{"formula": "orthorhombic PdIrSi2", "sg": "Pmm2", "xc": "PBEsol", "density of states within about 0.4 eV of the Fermi level [states/eV per atom]": 0.308}
{"formula": "trigonal ZnMg2O3", "sg": "P-3m1", "case": "(11-20) plane strained biaxially by -0.5%", "xc": "PBEsol", "lowest optical phonon at the zone centre (negative if imaginary) [cm⁻¹]": 144.2, "mean electronic relative permittivity": 3.706}
{"formula": "FeSe", "case": "sheet, +1.5% biaxial strain in its plane", "xc": "PW91+SOC", "remark": "doubtful", "density of states within about 0.2 eV of the Fermi level [states/eV per atom]": 0.659}
{"formula": "tetragonal PbCsI3", "sg": "I4/mcm", "xc": "AM05", "hole mass (harmonic mean over directions) [m_e]": 0.225}
{"formula": "Ge4S2SeTe", "sg": "Pm", "xc": "GW (G₀W₀@PBEsol)", "theoretical band gap [eV]": 0.9}
{"formula": "MgSn5O6", "sg": "P4mm", "xc": "LDA", "hole mass (harmonic mean over directions) [m_e]": 1.137}
{"formula": "Hf2SnO6", "sg": "Immm", "xc": "rSCAN", "remark": "doubtful", "hole mass (harmonic mean over directions) [m_e]": 1.220}
{"formula": "LiLaSb2O7", "sg": "I-4m2", "case": "-3% biaxial strain in the (001) plane", "xc": "PET-OMat-S+D3(BJ) (machine-learned potential)", "energy relative to the unstrained cell [meV/atom]": 11.80, "mean in-plane stress, positive in tension [GPa]": -4.349}
{"formula": "MgZnO2", "sg": "R-3m", "case": "+1.2% uniaxial strain along [0001]", "xc": "PBE", "hole mass (harmonic mean over directions) [m_e]": 1.087, "energy relative to the unstrained cell [meV/atom]": 1.079, "uniaxial stress, positive in tension [GPa]": 3.165}
{"formula": "Sb2Ge3O9", "case": "nanosheet, +1.5% in-plane uniaxial strain perpendicular to the shortest lattice vector", "xc": "LAK", "electron affinity [eV]": 1.9}
{"formula": "trigonal ordered Hf1.5Zr1.5Al3C5", "sg": "P3m1", "case": "under an applied pressure of 10 GPa", "xc": "PBE", "volume [Å³/atom]": 12}
{"formula": "trigonal AgNa2I3", "sg": "P-3m1", "case": "(0001) plane strained biaxially by +1.6%", "xc": "r2SCAN", "lowest optical phonon at the zone centre (negative if imaginary) [cm⁻¹]": 32.62}
{"formula": "Cd2Zn2SeSTe2", "sg": "P3m1", "xc": "PET-OMat-S (machine-learned potential)", "lowest optical phonon at the zone centre (negative if imaginary) [cm⁻¹]": 27.16}
{"formula": "cubic ordered CsTa0.5Nb0.5O3", "sg": "Fm-3m", "xc": "r2SCAN", "formation energy [eV/atom]": -2.6}
{"formula": "zinc-blende GaAs", "sg": "F-43m", "xc": "GW (G₀W₀@PBE)", "theoretical band gap [eV]": 0.6, "expt.": "band gap 1.43 eV (bulk)"}
{"formula": "tetragonal AlCuCoTi", "sg": "P4mm", "xc": "SCAN", "volume [Å³/atom]": 13}
{"formula": "CuS", "sg": "P42/mmc", "case": "+3% uniaxial strain along [110]", "xc": "r2SCAN", "lattice constant a [Å]": 3.444, "lattice constant c [Å]": 6.017, "density [g/cm³]": 4.456, "mean distance to the nearest neighbour [Å]": 2.287, "shortest distance from S to its first shell of neighbours [Å]": 2.287, "longest distance from S to its first shell of neighbours [Å]": 2.287, "expt.": "unstrained CuS (hexagonal, P63/mmc): density 4.6 g/cm³ (298 K)"}
{"formula": "HfZrSe3Te", "sg": "P3m1", "case": "+1% biaxial strain in the (0001) plane, other dimensions held", "xc": "r2SCAN+D3(BJ)", "mean distance to the nearest neighbour [Å]": 2.720, "shortest distance from Se to its first shell of neighbours [Å]": 2.660, "longest distance from Se to its first shell of neighbours [Å]": 2.706}
{"formula": "2H-SnS2", "xc": "HSE06@PBE", "theoretical band gap [eV]": 2.1, "expt.": "band gap 2.21 eV (CdI2 type, indirect, optical absorption)"}
{"formula": "orthorhombic Ta2NbSi6", "sg": "C222", "xc": "PBE", "volume [Å³/atom]": 15}
{"formula": "rhombohedral Nb2CSi", "sg": "R-3m", "xc": "LAK", "density of states within about 0.2 eV of the Fermi level [states/eV per atom]": 0.565, "mean Fermi velocity [10⁵ m/s]": 4.190}
{"formula": "cubic C", "sg": "Fd-3m", "case": "(111) plane strained biaxially by -0.75%", "xc": "PET-OMat-S+D3(BJ) (machine-learned potential)", "energy relative to the unstrained cell [meV/atom]": 2.502, "mean in-plane stress, positive in tension [GPa]": -9.592}
{"formula": "hexagonal In2CO", "sg": "P-6m2", "xc": "SevenNet-l3i5 (machine-learned potential)", "remark": "without LO-TO splitting", "highest zone-center phonon frequency [cm-1]": 484}
{"formula": "trigonal Ru3Mo", "sg": "P3m1", "xc": "r2SCAN", "density of states within about 0.4 eV of the Fermi level [states/eV per atom]": 0.883}